Calculated properties

clean Si(100)-p(2×2) with buckled dimers, band of the Si-Cl stretch of Cl bonded to Si (mixed with the motion of the slab's own bonds; one mode per cell) at the reacting site after the step HfCl4 → HfCl3* + Cl*, cell covering 1.2 square nanometres
functional: rev-vdW-DF2
remark: not checked against measurements; the product may have lower forms
infrared intensity (per cell, field normal to the surface): 15 km/mol

alpha-cristobalite SiO2 (101) surface carrying 4.9 × 10¹⁴ single silanols/cm², band of the O-H stretch of OH bonded to Si (2 modes per cell) at the reacting site before the step O-H* + Hf(MeCp)2Me(OMe) → O-Hf(MeCp)2(OMe)* + CH4, cell covering 1.6 square nanometres
functional: GGA-PBEsol
remark: not checked against measurements
infrared intensity (per cell, field normal to the surface): 3.4 km/mol